* Si<sub>3</sub>H<sub>8</sub>_ad → SiH<sub>3</sub>SiH<sub>2</sub>SiH<sub>2</sub>_ad + H_ad on RhSi(011) (MnP-type, Si-terminated, axes b < a < c): rev-vdW-DF2 (remark: this method missed its lab check; it probably has a faster way to split; no saddle, as the path falls straight to the products) E<sub>max</sub>(proposed path) − E(adsorbed reactant) 0.08 eV, highest energy on the proposed pathway, relative to the vapour-phase reactant -1.04 eV
* the reaction Co(CO)3(NO)* → Co(CO)3* + NO* on Al/Co-terminated CoAl(110): r2SCAN+rVV10//rev-vdW-DF2 (remark: the same calculation in rev-vdW-DF2 missed its lab check; the program warned about an electronic state; no saddle was found on the path; the slab's lower magnetic state isn't used) E<sub>max</sub>(proposed path) − E(adsorbed reactant) 0.08 eV, highest energy on the proposed pathway, relative to the vapour-phase reactant -3.12 eV
* decomposition of the PF adsorbate to F and P adatoms on aluminum-terminated RuAl(100): optB88-vdW//rev-vdW-DF2 (remark: the same calculation in rev-vdW-DF2 missed its lab check; no saddle, as the path falls straight to the products) E<sub>max</sub>(proposed path) − E(adsorbed reactant) 0.16 eV
* surface reaction SiF<sub>2</sub>I_ads → SiFI_ads + F_ads on CoSi(100), Co/Si termination: rev-vdW-DF2 (remark: this method missed its lab check; no saddle was found on the path) E<sub>max</sub>(proposed path) − E(adsorbed reactant) 0.58 eV